Simulation summary

Q: What does r²SCAN give for Sc4Ga3Al (Pmm2)?
A: The incompressibility is 80 GPa.

Q: What does r²SCAN give for Pt₃Ca₂Ge₅ (Cmc2₁)?
A: The atomic volume is 18.3 Å³/atom.